HfRhSn (P6̄2c), neutral vacant Sn site, supercell of 36 atoms; AM05; DOS within ~0.4 eV of EF 0.463 states/eV per atom
W2TiMoTe8 (P3m1), neutral W vacancy (site 2 of 2), 36-atom cell; HSE06; DOS within ~0.4 eV of EF 0.333 states/eV per atom
HfTaNb (P4/nmm); PBEsol; DOS within ~0.4 eV of EF 1.422 states/eV per atom
C40 NbSi2 (P6222), Sc substituting for Nb, 16.7% Sc; PBEsol; DOS within ~0.4 eV of EF 0.279 states/eV per atom
ZrV3C4 (R-3m); PBEsol; DOS within ~0.4 eV of EF 0.471 states/eV per atom
Y₂ScZn (P4mm); r2SCAN+SOC; DOS within ~0.4 eV of EF 1.173 states/eV per atom
Ta₃Fe₇CoSn (R3m); PBEsol; DOS within ~0.4 eV of EF 1.087 states/eV per atom; electron spin polarization in an energy window around EF -23.03 %; maximum spin magnetic moment on a single atom 1.634 μB; alloy formation enthalpy from the R3m parent compounds Ta₃Fe₈Sn and Ta₃Co₈Sn 5.450 meV/atom
Mg6Ag5Sn (Immm), As substituting for Sn, 1 in 4; PBEsol; DOS within ~0.4 eV of EF 0.279 states/eV per atom
La₂TiIr₄P₃ (P4̄m2), neutral antisite La on the Ir sublattice (site 3 of 3), supercell of 30 atoms; r2SCAN; DOS within ~0.4 eV of EF 0.591 states/eV per atom
TiTaV₂O₆ (R3), Mo on the vanadium site (site 1 of 2), sublattice concentration 1/8; r2SCAN (remark: doubtful: the average over energy may be far from the value at the Fermi level itself, and can even change the other way); DOS within ~0.4 eV of EF 0.283 states/eV per atom
MnPt₂Ag (P2/m), Au on the Pt site, sublattice concentration 1/16; r2SCAN; DOS within ~0.4 eV of EF 0.456 states/eV per atom; net spin magnetisation per cell 0.000 μB; maximum spin magnetic moment on a single atom 4.109 μB
Mn₆B₂Si (Immm), neutral vacant B site (10-fold site), supercell of 36 atoms; HSE12; DOS within ~0.4 eV of EF 0.290 states/eV per atom; electron spin polarization in an energy window around EF -15.62 %; net spin magnetisation per cell 72.04 μB; maximum spin magnetic moment on a single atom 3.327 μB
Si₄C (I4₁/amd); PBEsol; DOS within ~0.4 eV of EF 0.139 states/eV per atom
HfZrCGe (P6̄m2), Nb on the Zr site, sublattice concentration 1/8; rVV10; DOS within ~0.4 eV of EF 0.381 states/eV per atom
Yb₅Cu₂Cd (I4/mcm), neutral vacant Yb site (14-fold site), supercell of 32 atoms; PBEsol (remark: doubtful: the average over energy may be far from the value at the Fermi level itself, and can even change the other way); DOS within ~0.4 eV of EF 6.469 states/eV per atom
β-MoGe2 (I4/mmm), Au substituting for Ge, 1 in 18; r2SCAN+rVV10; DOS within ~0.4 eV of EF 0.355 states/eV per atom
GaAlNAs (P222₁); LDA; DOS within ~0.4 eV of EF 0.167 states/eV per atom
Ti₂CoIrGe₂ (Pmc2₁); LDA; DOS within ~0.4 eV of EF 0.752 states/eV per atom
Si₅C (P4̄m2); TM; DOS within ~0.4 eV of EF 0.059 states/eV per atom
Y₃GeTe₂ (Immm), neutral vacant Te site, supercell of 30 atoms; HSE06; DOS within ~0.4 eV of EF 0.311 states/eV per atom
Pt₉Sn₂Bi (P4/mmm), neutral vacant Pt site (site 1 of 4), supercell of 24 atoms; HSE06; DOS within ~0.4 eV of EF 0.313 states/eV per atom
ZnV2O4 (I41/amd), Mg substituting for V, 1 in 8; LDA; DOS within ~0.4 eV of EF 0.581 states/eV per atom; electron spin polarization in an energy window around EF -0.29 %; net spin magnetisation per cell 1.157 μB; maximum spin magnetic moment on a single atom 1.315 μB
SrMg2Zn9 (C2/m), neutral Zn vacancy (site 1 of 3), 36-atom cell; HSE06; DOS within ~0.4 eV of EF 0.229 states/eV per atom
trigonal BaSi₂ (P3̄m1), Ta on the Ba site, dopant: Ta, 16.7%; WC; DOS within ~0.4 eV of EF 0.477 states/eV per atom